First-principles data

GaMe3 adsorbed on fluorinated β-Ga2O3(010), with 2.9 terminal F and 8.7 bridging F per nm², coverage 0.73 per nm², reacted: split into GaC2H6 (on F) and CH3 (on Ga), 1 Ga-C bond opened by r2SCAN+rVV10 (remark: not checked against measurements; the surface is metastable, as it has a lower form; other products may be lower) → reactive adsorption energy relative to the gas-phase molecule (negative = exothermic) -2.82 eV
(Mg, Hf)-codoped w-GaN with Mg on 25% and Hf on 25% of cation sites, zero stress, one Ga24Mg12Hf12N48 special quasirandom structure (SQS), single-domain by DFT-LDA (remark: not checked against measurements) → piezoelectric coefficient e33 2.68 C/m², piezoelectric coefficient e31 -0.53 C/m², piezoelectric coefficient e15 -0.28 C/m², e31,f piezoelectric coefficient of a substrate-clamped film -2.43 C/m²
non-crystalline In–Ga–Zn oxide with [In]:[Ga]:[Zn] = 3:1:1, In atom (bonded to 5 O at 2.06 to 2.19 Å), undefected host, quenched structure no. 3 by DFT (r2SCAN) (remark: such values missed their lab check, which had only other elements; a learned potential made the glass) → ¹¹⁵In C_Q 90 MHz, η_Q 0.35
an adlayer of NH on Ru(0001), 1.02 nm² cell by RPBE//rev-vdW-DF2 → average formation energy per adsorbate at a coverage of 13.8 nm⁻², relative to gas-phase NH3 and H2 0.49 eV, average formation energy per adsorbate at a coverage of 15.7 nm⁻², relative to gas-phase NH3 and H2 0.71 eV
hexagonal 2H-MoSe2 (P63/mmc) with Se sites 1.56% occupied by P (5.0×10²⁰ dopants/cm³), bulk layered compound, periodic impurities in the neutral charge state, lattice vectors from r2SCAN+rVV10 before doping, SOC off by LAK on r2SCAN+rVV10 geometries (remark: not checked against measurements) → number of mobile holes per impurity atom 1
Si3N4 on the polar planes of Al0.25Ga0.75N, mean line of the regular N atoms inside the Al0.25Ga0.75N in a stack by r2SCAN ΔSCF on HSE06 geometries (remark: one small model of the interface) → E_B(N 1s) vs. Al0.25Ga0.75N VBM, calibrated on one measured line 395.48 eV
gas-phase reaction BMe2(CH2Ph) → BMe2 + CH2Ph by PBE0-D3(BJ) (remark: not checked against measurements) → bond-breaking enthalpy at 298 K 364.5 kJ/mol, entropy of reaction, ΔS_rxn (T = 298 K, P = 1 bar) 178 J/(mol K)
extra Ba atom in OSG (SiCOH) with a methyl group on every Si, net charge 0, mean of per-cell minimum-energy sites by DFT (r2SCAN) (remark: not checked against measurements; the glass is a bond-switching model) → heat of solution relative to bulk Ba -0.02 eV, solution energy (atomic Ba reference) -2.03 eV
Cu (copper) (Fm-3m), substitutional Mg-Cl pair (both on Cu sites), supercell of 108 sites, pair distance 3.57 Å, ideal sites 3.57 Å apart, 4 shared host neighbours by DFT (r2SCAN) (remark: this method missed its lab check on indium's pairs in Cu and Ag) → binding energy (positive for attraction) -0.044 eV
CHCN* dissociation into CH* and CN* on the N/Ti-terminated TiN(100) surface by RPBE//rev-vdW-DF2 (remark: not checked against measurements) → energy of reaction with all species adsorbed separately 1.30 eV
amorphous TiO2 with 4.1×10¹⁴ OH/cm², reaction MoCl5 → MoCl4* + Cl* at a full inhibitor layer of butanethiol (bound by BuSH + OH* → C4H9S* + H2O; 2.7 per nm²), slab cell with a surface area of 1.46 nm² by r2SCAN+rVV10 (remark: not checked against measurements; one patch of a glass that a learned potential made) → reaction energy to the adsorbed products, relative to the separated reactants -0.94 eV
a-HfO2 on a-SiO2, Hf atom (bonded to 5 O at 1.94 to 2.19 Å and 1 F at 2.33 Å; bonded to the added F; 1.4 Å into the amorphous HfO2 from the interface) at an O vacancy with added F (charge +1; 0.1 Å into the amorphous HfO2 from the interface) in a stack by hybrid DFT (HSE06) (remark: one small model of the interface) → hafnium partial atomic charge (IAO scheme, ground state) 1.56 e